Simulation summary

When AlCa2F7 (Pnma, No. 62) is calculated with r2SCAN, the shear modulus G is 21.1 GPa, the E is 58.1 GPa, the negative ratio of transverse to axial strain is 0.38, the calculated density is 3.12 g/cm^3, the bulk modulus under hydrostatic loading is 77.7 GPa and the universal elastic anisotropy (AU) is 17.
When Pt4HfLa2Ge3 (P-4m2, No. 115) is calculated with r2SCAN, the unscreened Drude plasma energy is 3.00 eV, the lowest of the three principal unscreened plasma energies is 2.39 eV, the lowest plasmon energy is 14.62 eV, the solar absorptivity of the opaque material is 49 %, the daylight transmission at 10 nm thickness is 35 % and the bandwidth of hyperbolic dispersion is 0.00 eV.
We ran r2SCAN on NpCoKN3 (P-1, No. 2) and found that its CBM effective mass is 1.20 m₀.
We ran r2SCAN on Ca2Au4Ga3Ge (P-4m2) and found that its electric field gradient (EFG) Vzz at calcium nuclei is 0.86 ×10²¹ V/m², its Ca quadrupolar asymmetry parameter ηQ is 0.48, its magnitude of e²qQ/h at the Ca site is 0.848 MHz, its highest pure quadrupole resonance frequency of calcium is 0.177 MHz, its electric field gradient (EFG) Vzz at germanium nuclei is -5.33 ×10²¹ V/m² and its Ge quadrupolar asymmetry parameter ηQ is 0.00.
We ran r2SCAN+U on Ga2MnAsO8 (Cmmm, No. 65) and found that its Mn 3d partial density of states at the Fermi level per eV per Mn atom is 0.24, its Ga 4s partial density of states at the Fermi level per eV per Ga atom is 0.00, its Ga 4p partial density of states at the Fermi level per eV per Ga atom is 0.008, its As 4s partial density of states at the Fermi level per eV per As atom is 0.00, its As 4p partial density of states at the Fermi level per eV per As atom is 0.005 and its O 2p partial density of states at the Fermi level per eV per O atom is 0.51.
When C7H5FO2 (P2_1/c, No. 14) is calculated with r2SCAN+rVV10, the avg. Bader charge (C) is 0.30 e, the avg. Bader charge (H) is 0.21 e, the avg. Bader charge (O) is -1.24 e and the avg. Bader charge (F) is -0.69 e.
We ran r2SCAN on AlNi6Si (P4/mmm, No. 123) and found that its stiffness matrix element C11 is 303 GPa, its stiffness matrix element C12 is 147 GPa, its stiffness matrix element C13 is 200 GPa, its stiffness matrix element C33 is 260 GPa, its stiffness matrix element C44 is 142 GPa and its stiffness matrix element C66 is 103 GPa.
When Ni4N (Pm-3m) is calculated with r2SCAN, the NN Ni–N separation is 1.85 angstrom and the Ni–Ni nearest-neighbor distance is 2.62 angstrom.
We ran r2SCAN on Cu9Ni3Y (C2/m, No. 12) and found that its real part ε1 of the complex permittivity for 633 nm light is -7.2 and its optical dielectric constant (imaginary part, 633 nm) is 20.
We ran r2SCAN on GaInCu (Pmmm, No. 47) and found that its volume-normalized absorption cross section of a small nanosphere in water (400–700 nm) is 7.9 μm²/μm³ and its volume-normalized absorption cross section of a small nanosphere in water (700–1350 nm) is 3.2 μm²/μm³.
When CuRh5Sc6 (Immm, No. 71) is calculated with r2SCAN, the bandwidth of hyperbolic dispersion is 0.00 eV and the average interband ε₂ between 800 and 2500 nm is 40.
We ran r2SCAN+U on Tl2MgPu3O12 (P-1) and found that its NN Pu–O separation is 1.83 angstrom, its NN Mg–O separation is 2.05 angstrom and its NN Tl–O separation is 2.67 angstrom.
We ran r2SCAN on Zn5Cu (P-62m, No. 189) and found that its volume per atom is 13.4 A^3/atom.
When Mg3Sr2Ba (P4/mmm, No. 123) is calculated with r2SCAN, the reflection dip wavelength λ_dip is 670 nm and the reflectivity at the bottom of the spectral dip is 50 %.
When TlOBr (Pmmn) is calculated with r2SCAN+rVV10 shifted to the HSE06 gap, the n (E ∥ a, λ = 589 nm) is 2.60, the refractive index along the b axis at 589 nm is 2.39 and the real part of the refractive index for E ∥ c at 589 nm is 2.70.
We ran r2SCAN on La2Pt4AuSi3 (P-4m2) and found that its DOS at the Fermi level is 0.42 per eV per atom.
When MgBa2S2Br2 (I4/mmm, No. 139) is calculated with r2SCAN, the r2SCAN-calculated gap in the absence of spin-orbit effects is 2.95 eV.
We ran r2SCAN on Li2O2 (P-6m2, No. 187) and found that its K/μ is 2.07, its longitudinal sound velocity is 7.53 km s⁻¹, its shear wave velocity is 4.08 km s⁻¹, its average speed of sound is 4.56 km s⁻¹, its Debye temperature (ΘD) is 674 K and its κ_min is 2.2 W/m·K.
When Nb4TaTi3 (Immm, No. 71) is calculated with r2SCAN, the bandwidth of hyperbolic dispersion is 0.00 eV and the average interband ε₂ between 800 and 2500 nm is 47.
When Ga2CoHf6 (P-62m, No. 189) is calculated with r2SCAN, the average atomic basin volume of hafnium from Bader analysis is 17.6 Å3, the average atomic basin volume of cobalt from Bader analysis is 20.0 Å3 and the average atomic basin volume of gallium from Bader analysis is 23.1 Å3.
We ran r2SCAN on ZnAu3Ba3 (C2/m, No. 12) and found that its formation energy from the elements is -0.69 eV atom⁻¹.
We ran r2SCAN+U on FeAg2RbF8 (P-1, No. 2) and found that its CBM effective mass is 3.20 m₀.
We ran r2SCAN+rVV10 shifted to the HSE06 gap on RhPS4 (P-1, No. 2) and found that its index of refraction at 40° to the b-axis for a wavelength of 589 nm is 2.49, its refractive index at 44° from [001] at a wavelength of 589 nm is 3.32 and its refractive index n for 589 nm light polarised nearly normal to the b–c plane is 3.51.
We ran r2SCAN on Mg14SiBi (P-6m2, No. 187) and found that its formation energy from the elements is 0.01 eV atom⁻¹.
We ran HSE06 on Mo2Ba5O10 (Cc, No. 9) and found that its calculated band-gap energy is 1.83 eV.
We ran r2SCAN+rVV10 on AcEuS2 (P4/mmm, No. 123) and found that its reflection dip wavelength λ_dip is 490 nm and its reflectivity at the bottom of the spectral dip is 5 %.
When InSc3O2 (Pmmn, No. 59) is calculated with r2SCAN, the stiffness matrix element C11 is 148 GPa, the stiffness matrix element C12 is 78.5 GPa, the stiffness matrix element C13 is 50.0 GPa, the stiffness matrix element C22 is 154 GPa, the stiffness matrix element C23 is 58.2 GPa and the stiffness matrix element C33 is 89.0 GPa.
When CaAu2Br8 (I422) is calculated with r2SCAN+rVV10 shifted to the HSE06 gap, the refractive index extrapolated to infinite wavelength is 2.53, the ion-clamped dielectric constant is 6.39, the index of refraction n for 589 nm light is 3.16, the zero-frequency electronic birefringence Δn(0) is 0.455, the double refraction for 589 nm light is 1.818 and the energy at which direct absorption first reaches 1 per micrometre is 1.51 eV.
We ran r2SCAN on the 155Gd Mössbauer spectrum of Gd3Mg3InGa2 (P-62m) and found that its isomer shift δ at the Gd site referred to a source embedded in SmPd3 is 0.41 mm/s, its eQV_zz(Gd) is 5.46 mm/s, its electric field gradient (EFG) Vzz at gadolinium nuclei is 12.4 ×10²¹ V/m² and its Gd quadrupolar asymmetry parameter ηQ is 0.97.
We ran r2SCAN on ZnSrOSe (Cmc2_1, No. 36) and found that its distance to the convex hull is 21 meV atom⁻¹, its atomisation energy per atom is 4.14 eV atom⁻¹ and its calculated density is 4.90 g/cm^3.
When PuUSr2O6 (P2_1/c, No. 14) is calculated with r2SCAN+U, the avg. Bader charge (Sr) is 1.61 e, the avg. Bader charge (U) is 2.76 e, the avg. Bader charge (Pu) is 2.09 e and the avg. Bader charge (O) is -1.34 e.
When AmKGeS4 (P2_1, No. 4) is calculated with r2SCAN+rVV10, the magnetic moment is 0.86 Bohr magnetons per atom.